Pt-Ag compound PtAg3, thin (010)-oriented layer, about 8 Å thick ({110} on the underlying cubic axes) by hybrid DFT (HSE06) (remark: doubtful) -> electronic DOS in a window of about ±0.2 eV centered on the Fermi energy 0.172 states/eV per atom
YSc5InN7 (R3m), neutral N vacancy (site 2 of 7), 42-atom cell by DFT (r2SCAN) -> theoretical largest energy gap near the Fermi level 0.474 eV, theoretical highest occupied to lowest unoccupied eigenvalue gap 0.000 eV
Sr-Ag-In-Ga compound SrAg2InGa (Imm2), neutral silver on the indium site, 25-atom cell by WC -> electronic DOS in a window of about ±0.4 eV centered on the Fermi energy 0.468 states/eV per atom
EuCo2P2 (I4/mmm), Ru substituting for Co, 1 in 10 by DFT (PBEsol) -> ΔE_sub 0.2 eV
platinum lead silicide (Pt5PbSi) (P4/mmm), neutral platinum vacancy (11-fold site), 28-atom cell, from the pure elements by DFT (r2SCAN) -> E_f 1.1 eV
Co-Cu compound CoCu3 (C2/m), (010) surface plane, 4.9 Å film by DFT (r2SCAN) -> vacuum work function 4.4 eV
SrLaCu2As2 (P-3m1), (11-20) surface, 4.2 Å film by hybrid DFT (HSE06) -> electronic DOS in a window of about ±0.2 eV centered on the Fermi energy 0.730 states/eV per atom
ZrTi5C6 (P4/mmm), B substituting for C (site 3 of 4), 1 in 24 by PET-MAD-S 1.6 (machine-learned potential) -> ΔE_sub 1.6 eV
chromium cobalt boride (Cr2CoB2) (P4/mbm), (101) surface plane, 5.2 Å film by HISS (remark: doubtful) -> VBM depth below vacuum 4.2 eV
rubidium thallium indium chloride (RbTlIn2Cl4) (P2/m), cesium at the rubidium position, 1 in 4 by DFT (r2SCAN) (remark: doubtful: the cells may differ in a second way, such as a distortion that only some of them made, so their differences needn't come from the stated change) -> ΔE_sub -0.1 eV
scandium zirconium nitride (ScZrN2) (R-3m) by DFT (PBEsol) -> Θ_D (elastic) 790.6 K
Ti2MoAu (P4/mmm) by HSEsol -> theoretical electronic band gap 0.0 eV